Computed values

compound	case	functional	remark	ordinary component of the high-frequency dielectric tensor, E ⊥ c	high-frequency dielectric constant parallel to the c axis
Mg and Ti co-doped wurtzite AlN (25% and 25% of cation sites, respectively)	stress-free, one quasi-random Al24Mg12Ti12N48 cell	r2SCAN+rVV10	this method missed its lab check	5.24	5.55
wurtzite GaN with substitutional Be (2.08% of cations) and substitutional O (2.08% of anions)	stress-free, one quasi-random Ga47BeN47O cell	r²SCAN	the same calculation in r2SCAN+rVV10 missed its lab check	5.32	5.47
arsenic-substituted GaN in the wurtzite structure at an anion-site concentration of 2.08%	stress-free, Ga48N47As cell	GGA-PBEsol	the same calculation in r2SCAN+rVV10 missed its lab check	6.04	6.25
w-AlN:In with In at 16.7% of cation sites	(0001) film at -2% biaxial strain, one quasi-random Al40In8N48 cell	GGA-PBEsol	the same calculation in r2SCAN+rVV10 missed its lab check	4.92	5.23